{"formula": "fluorinated wurtzite ZnO(10-10) at an F density of 11.9 per square nanometre", "case": "etch step *ZnF + *O + HF(g) + HF(g) → *ZnF-F + *O-H + HF(g), where F is shared with Zn and Zn (HF splitting its H-F bond over ZnF and O, with a second HF as the proton's relay), before the step the site Zn has bonds of 1.88, 1.93 and 1.99 (to O) and 2.05 Å (to F), 1.34 nm² slab cell", "xc": "r2SCAN+rVV10", "remark": "the surface is metastable, as it has a lower form", "slab valence band maximum (VBM) including surface states, relative to vacuum, before reaction [eV]": -7.96, "position of the slab's lowest empty level prior to reaction, with the vacuum level set to zero [eV]": -6.21, "top of the slab's occupied states relative to vacuum at the end of the step, with any evolved gas removed [eV]": -7.69, "vacuum-aligned lowest unoccupied level of the product slab, free of gaseous products [eV]": -6.00}
{"formula": "4H-silicon carbide", "sg": "P6_3mc", "case": "beryllium on the silicon site, 4H polytype, charge -1, spin 1/2, on the hexagonal site of Si, about Cs symmetry, nucleus: Si with 4 C at 1.85 to 1.90 Å, 1.85 Å from the atom with the most spin, mean of 2 alike", "xc": "DFT-HSE06", "spin-up minus spin-down electron count in the atom's Voronoi cell [electrons]": 0.005, "integrated s spin density inside the atomic PAW sphere [electrons]": -0.003, "Np↑ − Np↓ in the atom's PAW sphere [electrons]": -0.006, "d contribution to the site's PAW-sphere spin magnetisation [electrons]": 0.009}
{"formula": "hexagonal Ta2AlC", "sg": "P6_3/mmc", "case": "N bound to the Al vacancy, N uptake from NH3 with H2 evolution, at a site bordered by 3 Al and 2 Ta, counting the cost of creating the vacancy by moving one Al to its elemental phase", "xc": "PBEsol on rescaled r2SCAN geometries", "remark": "not checked against measurements; a site further from the vacancy may bind it more", "dissolution energy neglecting zero-point vibrations [eV]": 2.77, "E_sol incl. r2SCAN ZPE [eV]": 2.37}
{"formula": "C2H2 adsorbed on a silicon-terminated NiSi2(111) slab precovered with 7.8 oxygen atoms per nm²", "case": "surface cell area 1.15 nm²", "xc": "rev-vdW-DF2", "remark": "the surface itself rearranges; the layer rearranges into a lower form than its reference; an adsorbed state may be short-lived; the layer has a lower arrangement that the search missed; the search may have missed a lower arrangement of the layer; may include a further rebuilding of the surface", "net charge of the adsorbed species by Bader analysis [e]": -1.31, "change in surface work function after adsorption [eV]": -0.27, "largest harmonic frequency of the adsorbed species [cm⁻¹]": 3008}
{"formula": "m-WO3(001), clean surface", "case": "etch step Cl2(g) → Cl (on 1 O) + Cl (on 1 W) (Cl2 breaking its Cl-Cl bond), 1.08 nm² surface cell", "xc": "rev-vdW-DF2//r2SCAN+rVV10", "remark": "not checked against measurements", "activation energy Ea, referenced to the adsorbed state [eV]": 1.28, "saddle-point energy relative to the separated reactants [eV]": 0.88, "reverse barrier [eV]": 0.35, "Ea,overall (largest rise from any state to a later one) [eV]": 1.28}
{"formula": "gaseous Ga(OMe)2", "case": "name: dimethoxogallium", "xc": "binary-encounter-Bethe (BEB) theory on G0W0 levels//ωB97X-D3(BJ)", "remark": "not checked against measurements", "position of the maximum in the electron ionisation cross-section [eV]": 82}
{"formula": "isolated Si adatom on single-layer hexagonal BN", "xc": "HSE06//r2SCAN+rVV10", "remark": "the same calculation in r2SCAN+rVV10 missed its lab check on barriers", "minimum activation energy for surface diffusion by hopping [eV]": 0.404}
{"formula": "gas-phase TS for protolytic formation of In(CH3)Cl2 from In(CH3)2Cl and HCl with release of CH4", "case": "reaction path with spin multiplicity 1", "xc": "ωB97X-D3(BJ)", "r_H–C (forming bond) [Å]": 1.56, "MBO of the forming H–C bond": 0.29}
{"formula": "reactant complex of the gas-phase ligand exchange SiH(N(CH3)2)3 + AlCl3 → SiCl(N(CH3)2)3 + AlHCl2", "case": "spin-zero state", "xc": "ωB97X-D3(BJ)", "Al–H distance (bond formed in the reaction) [Å]": 2.85, "Mayer bond order of the Al–H bond formed in the reaction": 0.00}
{"formula": "H loss from SiH3N(CH3)2* to give SiH2N(CH3)2* and H* on the Si-terminated (112) facet of tetragonal-phase WSi2 already carrying 12.9 O adatoms per nm²", "case": "surface cell area 1.24 nm²", "xc": "harmonic transition-state theory on rev-vdW-DF2", "remark": "this method missed its lab check on clean surfaces' barriers; the surface itself rearranges; may include a further rebuilding of the surface; may be too fast, as any rise to the separated fragments isn't counted", "log10 of the forward rate coefficient in s⁻¹ at 200 °C": -0.6, "log10 of the forward rate coefficient in s⁻¹ at 300 °C": 1.7, "log10 of the forward rate coefficient in s⁻¹ at 400 °C": 3.4}
{"formula": "elementary step CH3CH2I* → C2H5* + I* on Rh(111) precovered with 1.9 cyclopentadienyl groups per nm²", "case": "surface cell area 1.57 nm²", "xc": "optB88-vdW//rev-vdW-DF2", "remark": "not checked against measurements", "reaction energy for separately adsorbed reactants and products [eV]": -1.35}
{"formula": "Si on the Ga sublattice near the interface of an Al0.25Ga0.75N film pseudomorphic to GaN(0001)", "case": "4.2 Å into the Al0.25Ga0.75N from interface 1, the Ga face, (0001), of GaN against Al0.25Ga0.75N", "xc": "HISS", "remark": "one site in one model; shallow levels aren't counted", "stable charge state across the GaN band gap [e]": 1}